Computed values

* trigonal HfTi2N3 (P-3m1, trigonal): DFT (PBE) (remark: without LO-TO splitting) highest Γ-point phonon frequency 553 1/cm
* monoclinic IrPtSi2 (P21/m, monoclinic): SevenNet-0 (machine-learned potential) (remark: without LO-TO splitting) highest Γ-point phonon frequency 322 1/cm
* tetragonal Si3C2Ge (I-4m2, tetragonal): DFT (PBEsol) (remark: without LO-TO splitting) highest Γ-point phonon frequency 738 1/cm
* orthorhombic TaW2Mo (Cmm2, orthorhombic): PET-OMAD-S (machine-learned potential) (remark: without LO-TO splitting) highest Γ-point phonon frequency 227 1/cm
* monoclinic PtPdSi2 (P21/m, monoclinic): PET-OMat-S (machine-learned potential) (remark: without LO-TO splitting) highest Γ-point phonon frequency 386 1/cm
* monoclinic BiSb3Se2Te4 (Cm, monoclinic): MACE-MPA-0+D3(BJ) (machine-learned potential) (remark: without LO-TO splitting) highest Γ-point phonon frequency 179 1/cm
* orthorhombic ZrTiN (Pmn21, orthorhombic): DFT (PBE) (remark: without LO-TO splitting) highest Γ-point phonon frequency 560 1/cm
* Zn2SeTe (P3m1): DFT (PBE) (remark: without LO-TO splitting) highest Γ-point phonon frequency 197 1/cm